Computed values

Within r²SCAN+rVV10 + harmonic transition-state theory on rescaled rev-vdW-DF2 geometries and vibrations, inward diffusion of O at the Rh(111) surface (the most weakly bound atom of an adsorbed layer of 14.2 O atoms/nm² (8 per cell), with the others left on the surface, from its most stable site on the surface to that up to 2.15 Å deep) (remark: not checked against measurements; the slab may have a lower magnetic state; the saddle leads to a state with a displaced host atom) is found to have a log₁₀[k(200 °C)/s⁻¹] of -15.7, a log₁₀[k(300 °C)/s⁻¹] of -10.6 and a log₁₀[k(400 °C)/s⁻¹] of -7.1. Within RPBE + harmonic transition-state theory on rescaled rev-vdW-DF2 geometries and vibrations, B in-diffusion at Al/Rh-terminated RhAl(110) (1.3 B atoms per nm², from the lowest-energy adsorption site to the lowest-energy subsurface site at depth ≤ 2.15 Å) (remark: not checked against measurements; run without spin, though it may be magnetic) is found to have a log₁₀[k(200 °C)/s⁻¹] of 3.4, a log₁₀[k(300 °C)/s⁻¹] of 5.0 and a log₁₀[k(400 °C)/s⁻¹] of 6.2. O penetration into stepped Ru(10-15) (O_ads → O_sub for the weakest-bound of 5 adatoms per cell (4.9 atoms nm⁻²), minimum-energy sites, subsurface site taken within the first 2.15 Å, coadsorbates staying on the surface) was studied in r²SCAN+rVV10 + harmonic transition-state theory on rescaled rev-vdW-DF2 geometries and vibrations (remark: not checked against measurements), where its log₁₀[k(200 °C)/s⁻¹] equals -10.8, its log₁₀[k(300 °C)/s⁻¹] equals -6.7 and its log₁₀[k(400 °C)/s⁻¹] equals -3.7.